DFT results

When M-Nb2O5 in I4/mmm (-2% uniaxial strain along [110]) is calculated with r2SCAN, the electron effective mass is 0.54 m_e. In experiments on Nb2O5 (α), the electron mass is 4 m_e (oxygen-deficient, n-type, Seebeck effect).

We ran r2SCAN on BrCsO6Pd in P312 and found that its electron effective mass is 1.57 m_e.

When BiCa2NbO6 in C2/m is calculated with r2SCAN, the electron effective mass is 0.50 m_e.

We ran vdW-DF-cx on C12H10Cl2CdN2O4 in P-1 and found that its electron effective mass is 5.86 m_e.

When α-elemental boron (+2.4% biaxial strain in the (11-20) plane) is calculated with PBEsol, the electron effective mass is 0.61 m_e. Experimentally, unstrained B (β-rhombohedral, R-3m) has an electron mass of 4.5 m_e.

When manganous fluoride (MnF2) in P4/nbm is calculated with PBEsol, the electron effective mass is 0.54 m_e.

We ran r2SCAN on BaSr2Te4Zn in P2/m and found that its electron effective mass is 0.16 m_e.

When Ba3Lu2Se6 in I4/mmm is calculated with MS0, the electron effective mass is 0.87 m_e.

When Be3Pb3S2Se4 in Cm (+1.5% uniaxial strain along [010], other dimensions held) is calculated with PBEsol (remark: doubtful), the electron effective mass is 0.78 m_e.

We ran r²SCAN+D3(BJ) on C10H34N4Rb2O22P4 in P-1 (remark: doubtful) and found that its electron effective mass is 6.63 m_e.

We ran AM05 on Ba4Br10Pb in I4/m and found that its electron effective mass is 1.38 m_e.

When H10N2Si5Te2 in C2/c (at 6 GPa) is calculated with rVV10, the electron effective mass is 0.87 m_e.

We ran HSE06+D3(BJ) on C8H8I4 in P2_1/c (+3% uniaxial strain along [010], other dimensions held) and found that its electron effective mass is 1.75 m_e.

We ran r²SCAN+D4 on Al2Cl2SSe in Pm and found that its electron effective mass is 0.40 m_e.

When CaO3Pt in P6_322 is calculated with HSE06 (remark: doubtful), the electron effective mass is 1.60 m_e.

When Ba4O12TiZr3 in P4/mmm (at 8 GPa) is calculated with r²SCAN+rVV10, the electron effective mass is 0.74 m_e.

When C16H12N8Se2 in P-1 is calculated with r²SCAN+D3(BJ)-ATM (remark: doubtful), the electron effective mass is 6.01 m_e.

We ran LDA on CCl3F3Sn in C2/m and found that its electron effective mass is 1.87 m_e.

We ran PBEsol on HgMgSe3TeZn2 in Cm (+3% biaxial strain in the (001) plane, other dimensions held) and found that its electron effective mass is 0.07 m_e.

When CdMgSSe in R3m (on the lattice of MgZnSSe) is calculated with PBEsol, the electron effective mass is 0.17 m_e.

We ran PBEsol on B2CSe in I-42d and found that its electron effective mass is 0.32 m_e.

When BaCaBiBr in R-3m (on the lattice of BaCaSbBr) is calculated with PBEsol, the electron effective mass is 0.64 m_e.

When VAsO5 in P4/nmm is calculated with r²SCAN+D3(BJ) (remark: doubtful: two programs disagree under rev-vdW-DF2), the electron effective mass is 2.13 m_e.

When MgCu2SiTe3S in Pc is calculated with PBEsol, the electron effective mass is 0.15 m_e.